Simulation summary

At the r2SCAN+rVV10 level, the reaction O-[C3H9Si]* + Si(NCO)4 → O-Si(NCO)3* + [C3H9Si]NCO at a full inhibitor layer of (dimethylamino)trimethylsilane (bound by SiMe3(NMe2) + H* → SiC3H9* + C2H7N; 2.8 per nm²) on amorphous SiO2 with 4.1 OH per nm² (1.45 nm² cell) (remark: an unconfirmed saddle; one patch of a glass that a learned potential made; the slab has a lower form) shows a reacting Si-N distance at the transition state (shorter of two) of 1.77 Å, a reacting Si-N distance at the transition state (longer of two) of 2.24 Å, a reacting Si-O distance at the transition state (shorter of two) of 1.95 Å and a reacting Si-O distance at the transition state (longer of two) of 1.95 Å.